Computed values

B5N2PAs2 (space group Cm), neutral B vacancy (site 4 of 5), 30-atom cell, from the pure elements / DFT-LDA (remark: doubtful: it includes the strain energy of another functional's geometry) / defect formation energy: 0.20 eV
K4MnCl6 (potassium hexachloromanganate(II)) (space group Im-3m, cubic), neutral point defect V_Mn, 44-atom cell, μi = μi(pure element) / MACE-MPA-0 (machine-learned potential) / defect formation energy: 2.23 eV
CdSnSb2 (space group I-42d), (110) surface, 18.4 Å film / r2SCAN meta-GGA / electron affinity: 4.40 eV
RuHfSi(100) surface (space group Pnma, orthorhombic), film thickness 6.4 Å / DFT (PBEsol) / computed band gap: 0.00 eV
Cu4Pt2La3(001) surface (space group C2/m, monoclinic), film thickness 8.0 Å / r2SCAN meta-GGA / mean distance to the nearest neighbour: 2.687 Å / distance between the film's outermost nuclei: 5.961 Å / shortest distance between two atoms: 2.445 Å
Ni2PtRu3(100) surface (space group Pmma, orthorhombic), film thickness 7.4 Å / HSEsol / density of states within about 0.2 eV of the Fermi level: 0.854 states/eV per atom
SnHfCd2Cu4S8 (space group Amm2, orthorhombic) / HSE06 hybrid DFT / density: 4.988 g/cm³ / mean distance to the nearest neighbour: 2.378 Å / lattice constant a: 7.959 Å / lattice constant b: 7.958 Å / lattice constant c: 10.86 Å / mean distance from Sn to its 4 nearest neighbours: 2.415 Å
Ag5Pt4 (space group I4/mmm, tetragonal), point defect Zn_Pt, 1 in every 12 substituted / DFT (PBEsol) / density of states within about 0.4 eV of the Fermi level: 0.542 states/eV per atom
Ti2NiPd (space group Cmmm) / r2SCAN meta-GGA / volume: 14.3 Å³/atom
ordered Mg0.4Zn0.2Cd0.4O (space group Cm, monoclinic) / PBEsol+D3(BJ) (remark: doubtful: it includes the strain energy of another functional's geometry) / energy of mixing from Mg2Zn3O5 and Mg2Cd3O5 in the Imm2 structure: 2.378 meV/atom
Nb3S4 (space group P6_3/m, hexagonal), point defect Ta_Nb, 1 in every 12 substituted / rev-vdW-DF2 / density of states within about 0.4 eV of the Fermi level: 0.440 states/eV per atom
Zr2VAuN (space group P4/mmm), Cr substituting for V, 12.5% Cr / PBEsol+DMFT / largest lasting moment of a d shell in the paramagnet: 2.845 μB / largest instantaneous moment of a d shell: 3.266 μB
Ga2Ru3V3 (space group R3m, rhombohedral) / r²SCAN+rVV10 / computed band gap: 0.00 eV
CaSr2I6, neutral point defect V_Sr in a sheet, 45-atom cell, μi = μi(pure element) / r²SCAN+D3(BJ)-ATM (remark: doubtful: it includes the strain energy of another functional's geometry) / defect formation energy: 7.96 eV
ZnCd2Te3 (space group C2, monoclinic) / GAM / hole mass (harmonic mean over directions): 0.191 m_e
Mg2CrCo3S8 (space group R-3m), neutral Cr-on-Co antisite, 28-atom cell, from the pure elements / r²SCAN+rVV10 (remark: not the ground state) / defect formation energy: -1.47 eV